VOF (P41212), (001) surface, 6.1 Å film
functional: WC
remark: doubtful: it includes the strain energy of another functional's geometry
surface energy γ: 1.23 J m⁻²

Nb-Sn compound NbSn2 (I4/mcm, No. 140), (101) slab, film 8.6 angstroms in thickness
functional: LDA
remark: doubtful: it includes the strain energy of another functional's geometry
surface energy γ: 1.31 J m⁻²

ferrous selenate(100) surface (Pmn2_1, No. 31), film 11.9 angstroms in thickness
functional: BEEF-vdW
remark: not the ground state; doubtful: it includes the strain energy of another functional's geometry
surface energy γ: 0.48 J m⁻²

NbPd7 (I4/mmm), (100) surface, 3.9 Å film
functional: r2SCAN+SOC
remark: doubtful: it includes the strain energy of another functional's geometry
surface energy γ: 1.83 J m⁻²

Ti-Ag-Al compound Ti2AgAl3 (P3m1, No. 156), (11-20) slab, film 5.8 angstroms in thickness
functional: HSE06
remark: doubtful: it includes the strain energy of another functional's geometry
surface energy γ: 1.39 J m⁻²

β-potassium tetrahydroborate(001) surface, film 9.8 angstroms in thickness
functional: MACE-MPA-0 (machine-learned potential)
surface energy γ: 0.20 J m⁻²

cobalt tungsten silicide Co2WSi2 (I4/mmm, No. 139), (100) slab, film 3.5 angstroms in thickness
functional: MACE-MPA-0 (machine-learned potential)
surface energy γ: 2.17 J m⁻²

In4P2AsSb (P3m1), (11-20) surface, 8.6 Å film
functional: PBEsol
surface energy γ: 0.44 J m⁻²